First-principles data

When Y2CBr2 (space group #164) is calculated with r2SCAN+D4, the formation energy is -1.6 eV per atom.

We ran r2SCAN on the (001) Cu2HgSnSe3S surface (space group #8) and found that its surface energy is 0.3 J/m².